DFT results

Calculations on Si2N2O [Cmc21] (-1.5% biaxial strain in the (010) plane) with PBEsol yield an energy relative to the unstrained cell of 5.352 meV/atom and a mean in-plane stress, positive in tension of -4.767 GPa. With PBEsol, we obtain for Ir5Pt3 [P4/mmm, tetragonal] (at 7.5 GPa) a volume of 14.1 Å³/atom. Calculations on AlB2N3 [P-4m2, tetragonal] (+0.5% biaxial strain in the (001) plane) with PET-OMAD-S (machine-learned potential) yield a volume of 7.3 Å³/atom. Calculations on As4Nb3Ta [C2, monoclinic] with PBEsol yield a transverse speed of sound in a polycrystal of 3.272 km/s and an elastic Debye temperature of 420.6 K. Calculations on Sc3Zr [I4/mmm, tetragonal] with r2SCAN yield a volume of 24.1 Å³/atom. Calculations on rock-salt CHf (+2% biaxial strain in the (111) plane) with SG4 (remark: without LO-TO splitting) yield a highest zone-center phonon frequency of 436 cm-1. With HSE06, we obtain for AgO3Se [P21/m, monoclinic] (+4.5% biaxial strain in the (001) plane) (remark: without LO-TO splitting) a highest zone-center phonon frequency of 899 cm-1. Calculations on CuHfMnRh [F-43m, cubic] with LDA yield a formation energy of -0.12 eV/atom.